First-principles data

(100)-oriented Si₀.₅Ge₀.₅ in the 2×1 dimer reconstruction with one chemisorbed H at every dimer atom, C atom (in C3H7O; bonded to H, O and 2 C) of reacted acetone (turned into C3H7O (with H from the slab, on Si)), at a coverage of 0.82/nm² by r2SCAN+rVV10 (remark: one random arrangement of the alloy; other products may be lower) -> bond length C-H 1.10 Å, bond length C-O 1.45 Å, bond length C-C 1.51 Å, height above the adsorbate-free surface's top heavy atom 1.9 Å
cluster of 4 W atoms on a single layer of 1T-HfS₂, no reaction with the surface by r2SCAN+rVV10 (remark: this method missed its lab check; rests on an intact structure that is metastable against reacting with the surface; the flat form isn't level) -> energy of the heaped or upright form less the flat-lying form -0.22 eV
EtCp-covered Ru(101̄1), 1.59 nm² surface supercell by rev-vdW-DF2 (remark: a forced packing, past saturation) -> work function (4.4 per nm²) 3.42 eV, mean Bader charge per adsorbate (4.4 per nm²) -0.60 e
low quartz (SiO₂), substitutional P on the Si site adjacent to a H interstitial, charge +1, spin 1/2, about C1 symmetry, nucleus: Si with 4 O at 1.59 to 1.68 Å, 2.83 Å from the atom with the most spin by HSE06 hybrid DFT (remark: this charge is never the stable one; the isotropic part lacks core polarization) -> isotropic ²⁹Si hyperfine coupling a 3.04 MHz, axial ²⁹Si hyperfine coupling b (A∥ = a + 2b) -0.72 MHz